Task: estimate the r²SCAN result for TiSi2O6 (C222).
Answer: mass per unit volume 2.364 g cm⁻³, avg. NN distance r_NN 1.636 Å, cell parameter a 5.134 Å, b-axis length 9.416 Å, c lattice constant 5.812 Å and ⟨d_NN⟩ (Ti site, 4-fold coordination) 1.804 Å

Task: estimate the r²SCAN result for the manganese iron germanide MnFeGe (Pmmn).
Answer: electronic DOS in a window of about ±0.2 eV centered on the Fermi energy 0.447 states/eV per atom, spin polarisation near the Fermi level -36.93 % and maximum local spin moment 3.351 μ_B

Task: estimate the AK13 result for In2Ga2Te3S3 (Cm).
Answer: theoretical VBM–CBM gap 1.10 eV

Q: What does HSE06 give for Y2Pd6In (P-3m1) (remark: doubtful)?
A: The electronic DOS in a window of about ±0.2 eV centered on the Fermi energy is 0.303 states/eV per atom.

Q: What does OFR2 give for Hf4NbC5 (I4/m) (remark: doubtful: it includes the strain energy of another functional's geometry)?
A: The formation energy from the elements is -1.08 eV atom⁻¹.

Task: estimate the HSE06 result for Mn2Co4SiGe (P4/mmm).
Answer: C13 124.3 GPa, C33 272.8 GPa, C44 129.6 GPa, maximum local spin moment 3.609 μ_B, Poisson's ratio (Voigt–Reuss–Hill average) 0.253 and aggregate compressional wave velocity V_P 6.163 km s⁻¹

Q: What does PBEsol give for Ca3La3As2PS3 (Cm)?
A: The V/N is 25.6 Å^3/atom.

Task: estimate the vdW-DF-C09 result for CrSiO3 (Pmma) (on the lattice of ZnSiO3).
Answer: maximum local spin moment 3.638 μ_B

Q: What does PBEsol give for the indium gallium aluminum arsenide In2GaAlAs4 (R3m)?
A: The V/N is 25.5 Å^3/atom.

Task: estimate the r²SCAN result for the Nb-Ru-Mo compound NbRuMo4 (Cmmm).
Answer: V/N 15.7 Å^3/atom

Task: estimate the HSE03 result for Cs2AgSnBr5Cl (I4mm).
Answer: theoretical VBM–CBM gap 0.00 eV

Q: What does HSE06 give for the Pd-Co-Pt-Ni compound Pd3CoPtNi7 (Pmm2)?
A: The electronic DOS in a window of about ±0.4 eV centered on the Fermi energy is 0.371 states/eV per atom, the spin polarisation near the Fermi level is -40.09 % and the maximum local spin moment is 2.396 μ_B.